Task: estimate the r²SCAN+rVV10 result for Sn₆PSe₃S₂ (C2/m, no. 12).
Answer: lightness in the CIE L*a*b* color space 83, CIE a* -3, b* value -4 and metric chroma C*ab 5

Task: estimate the r²SCAN result for Ga₂AuPt (C2/m, no. 12).
Answer: lightness in the CIE L*a*b* color space 81, CIE a* 0.00, b* value 3 and metric chroma C*ab 3

Q: What does r²SCAN give for Ag4As (I4/m)?
A: The lightness in the CIE L*a*b* color space is 81, the CIE a* is 0.00, the b* value is 1 and the metric chroma C*ab is 1.

Q: What does r²SCAN give for PtMnHf₂ (P4/mmm, no. 123)?
A: The lightness in the CIE L*a*b* color space is 77, the CIE a* is 0.00, the b* value is -1 and the metric chroma C*ab is 1.

Q: What does r²SCAN give for ZnAg₂Zr (F4̄3m, no. 216)?
A: The lightness in the CIE L*a*b* color space is 75, the CIE a* is -6, the b* value is 1 and the metric chroma C*ab is 6.

Task: estimate the r²SCAN+rVV10 result for Sb₃AsTe₃ (R3̄m, no. 166).
Answer: lightness in the CIE L*a*b* color space 88, CIE a* 1, b* value -2 and metric chroma C*ab 2

Q: What does r²SCAN give for Au₂ScSi (Cmcm, no. 63)?
A: The lightness in the CIE L*a*b* color space is 77, the CIE a* is 1, the b* value is 0.00 and the metric chroma C*ab is 1.

Task: estimate the r²SCAN result for Al₃Tm (Pm3̄m, no. 221).
Answer: lightness in the CIE L*a*b* color space 83, CIE a* -1, b* value -2 and metric chroma C*ab 2

Task: estimate the r²SCAN result for ZnZrHf₂ (P4/mmm, no. 123).
Answer: lightness in the CIE L*a*b* color space 80, CIE a* 0.00, b* value 6 and metric chroma C*ab 6

Task: estimate the r²SCAN+rVV10 result for GeIrTe₄ (C2/m, no. 12).
Answer: lightness in the CIE L*a*b* color space 79, CIE a* 2, b* value 3 and metric chroma C*ab 3

Q: What does r²SCAN give for Ti5Co (Cmcm)?
A: The lightness in the CIE L*a*b* color space is 79, the CIE a* is 2, the b* value is 0.00 and the metric chroma C*ab is 2.

Q: What does r²SCAN give for SnScLa (I4/mmm, no. 139)?
A: The lightness in the CIE L*a*b* color space is 73, the CIE a* is 2, the b* value is 5 and the metric chroma C*ab is 5.

Q: What does r²SCAN give for Ti4NSe5 (C2/m)?
A: The lightness in the CIE L*a*b* color space is 71, the CIE a* is 3, the b* value is 14 and the metric chroma C*ab is 14.

Q: What does r²SCAN give for InAg₄Cu (P4/mmm, no. 123)?
A: The lightness in the CIE L*a*b* color space is 89, the CIE a* is -2, the b* value is 2 and the metric chroma C*ab is 2.

Q: What does r²SCAN give for Sn₂In₃Rh₆B₂ (P6̄2m, no. 189)?
A: The lightness in the CIE L*a*b* color space is 75, the CIE a* is 1, the b* value is 4 and the metric chroma C*ab is 4.

Task: estimate the r²SCAN result for TlHg₆Na (P4/mmm, no. 123).
Answer: lightness in the CIE L*a*b* color space 77, CIE a* -2, b* value -11 and metric chroma C*ab 11

Q: What does r²SCAN give for AlGa₂Pd₄Y (R3̄m, no. 166)?
A: The lightness in the CIE L*a*b* color space is 83, the CIE a* is 4, the b* value is 20 and the metric chroma C*ab is 21.

Task: estimate the r²SCAN result for Y5ZrIr6 (Cmmm).
Answer: lightness in the CIE L*a*b* color space 74, CIE a* 8, b* value 16 and metric chroma C*ab 18

Q: What does r²SCAN give for WTaHf (Imma, no. 74)?
A: The lightness in the CIE L*a*b* color space is 80, the CIE a* is -1, the b* value is -4 and the metric chroma C*ab is 4.

Task: estimate the r²SCAN result for Ag₂Cu₄Y₃ (C2/m, no. 12).
Answer: lightness in the CIE L*a*b* color space 85, CIE a* -1, b* value 24 and metric chroma C*ab 24

Q: What does r²SCAN give for B32 lithium aluminide?
A: The lightness in the CIE L*a*b* color space is 84, the CIE a* is 2, the b* value is -4 and the metric chroma C*ab is 5.

Task: estimate the r²SCAN result for Nb2FeB2 (Immm).
Answer: lightness in the CIE L*a*b* color space 76, CIE a* 2, b* value 2 and metric chroma C*ab 3

Q: What does r²SCAN give for Ga₂Mg (P6₃/mmc, no. 194)?
A: The lightness in the CIE L*a*b* color space is 89, the CIE a* is -1, the b* value is 1 and the metric chroma C*ab is 1.

Task: estimate the r²SCAN result for AlGa₂MgBa (I4̄m2, no. 119).
Answer: lightness in the CIE L*a*b* color space 78, CIE a* 2, b* value -3 and metric chroma C*ab 4